Free holes in Ca₃Si₂P₄ (space group No. 14) was studied in r2SCAN+SOC (remark: The undoped crystal's own electrons and holes change the coefficient by 10 μV/K or more up to 10¹⁸ per cm³ at 900 K, and the second set's often at heavier doping and lower temperature too. Those values hang on the gap, and on giving electrons and holes the same relaxation time. r2SCAN usually makes a gap too narrow. HSE06 gives these bands a gap of 1.52 eV), where its (PF/τ)_max (300 K) equals 3.6 ×10¹⁰ W/(m K² s), its (PF/τ)_max (600 K) equals 8.3 ×10¹⁰ W/(m K² s) and its (PF/τ)_max (900 K) equals 14 ×10¹⁰ W/(m K² s).
SiS₂ (space group No. 14) (at 600 K) was studied in r2SCAN+rVV10, where its cubic anharmonic force as a percentage of the harmonic force at classical thermal displacements equals 22, its four-phonon share of heat-carrying phonon scattering in per cent equals 19 and its percentage contribution of tunneling to thermal conductivity equals 7.
Within r2SCAN+SOC, Sc₂Te₃ (scandium telluride) (space group No. 163) (remark: The undoped crystal's own electrons and holes change the coefficient by 10 μV/K or more up to 10¹⁸ per cm³ at 300 K, up to 10¹⁹ at 600 K and up to 10²⁰ at 900 K, and the second set's often at heavier doping and lower temperature too. Those values hang on the gap, and on giving electrons and holes the same relaxation time. r2SCAN usually makes a gap too narrow. HSE06 gives these bands a gap of 0.54 eV) is found to have an undoped electrical conductivity over relaxation time along the a axis at room temperature of 0.097 ×10¹⁸ per Ω m s, an undoped electrical conductivity over relaxation time along the a axis at 600 K of 1.5 ×10¹⁸ per Ω m s, an undoped electrical conductivity over relaxation time along the a axis at 900 K of 4.3 ×10¹⁸ per Ω m s, a relaxation-time-normalized electrical conductivity of the undoped crystal parallel to the c axis at room temperature of 0.051 ×10¹⁸ per Ω m s, a relaxation-time-normalized electrical conductivity of the undoped crystal parallel to the c axis at 600 K of 1.0 ×10¹⁸ per Ω m s and a relaxation-time-normalized electrical conductivity of the undoped crystal parallel to the c axis at 900 K of 3.2 ×10¹⁸ per Ω m s.
Within r2SCAN, ReGaSi (rhenium gallium silicide) (space group No. 129) (at 300 K) is found to have a Λ_median of heat-carrying phonons of 31 nm, a median group velocity of heat-carrying phonons of 2.8 km/s and a median τ of heat-carrying phonons of 11 ps.
Within r2SCAN+U+rVV10, VBr3 (space group P-1) is found to have a highest phonon frequency ω_max of 316 cm-1, a frequency of the uppermost LO branch as q → 0 of 315 cm-1, a phonon band center of 145 cm-1, a Debye temperature from the first moment of the phonon density of states of 278 K, a largest gap in the phonon spectrum of 31 cm-1 and a zero-point vibrational energy (ZPVE) of 27.0 meV per atom.
Free holes in BaAu₂Te₂ (barium gold telluride) (space group No. 141) was studied in r2SCAN+SOC, where its thermopower S with 1e+18 carriers/cm³ at 900 K equals 644 μV/K, its thermopower S with 1e+19 carriers/cm³ at 900 K equals 452 μV/K, its thermopower S with 1e+20 carriers/cm³ at 900 K equals 260 μV/K and its thermopower S with 1e+21 carriers/cm³ at 900 K equals 96 μV/K.
α-AgF₂ (space group No. 61) (at 300 K) was studied in r2SCAN, where its Λ_median of heat-carrying phonons equals 7.0 nm, its median group velocity of heat-carrying phonons equals 1.9 km/s and its median τ of heat-carrying phonons equals 3.6 ps.
Within r2SCAN+U, CsVF₄ (cesium vanadium fluoride) (space group No. 13) is found to have a highest phonon frequency ω_max of 662 cm-1, a frequency of the uppermost LO branch as q → 0 of 653 cm-1, a phonon band center of 250 cm-1, a Debye temperature from the first moment of the phonon density of states of 479 K, a largest gap in the phonon spectrum of 28 cm-1 and a zero-point vibrational energy (ZPVE) of 46.5 meV per atom.
Free holes in CaLa₂B₁₀O₁₉ (space group No. 5) was studied in r2SCAN+SOC (remark: The holes are so heavy that they may hop rather than move in bands, which the calculation assumes), where its thermopower S with 1e+18 carriers/cm³ at 900 K equals 915 μV/K, its thermopower S with 1e+19 carriers/cm³ at 900 K equals 716 μV/K, its thermopower S with 1e+20 carriers/cm³ at 900 K equals 518 μV/K and its thermopower S with 1e+21 carriers/cm³ at 900 K equals 319 μV/K.
Within r2SCAN+SOC, electron carriers in Sr₂ScAlO₅ (strontium scandium aluminum oxide) (space group No. 46) is found to have a thermopower S with 1e+18 carriers/cm³ at 600 K of -508 μV/K, a thermopower S with 1e+19 carriers/cm³ at 600 K of -312 μV/K and a thermopower S with 1e+20 carriers/cm³ at 600 K of -136 μV/K.
FeIr2 (space group Cmcm) was studied in r2SCAN, where its frequency-pressure slope of the highest phonon mode equals 1.7 cm-1/GPa, its mode Grüneisen parameter γ(ω_max) equals 2.02, its lowest mode gamma of vibrations at 50 cm-1 or higher equals 2.02 and its bulk modulus equals 281 GPa.
Within HSE06+SOC, holes in Ba2Ag2AsP (space group P-6m2) is found to have a thermopower S with 1e+18 carriers/cm³ at 600 K of 453 μV/K, a thermopower S with 1e+19 carriers/cm³ at 600 K of 266 μV/K and a thermopower S with 1e+20 carriers/cm³ at 600 K of 117 μV/K.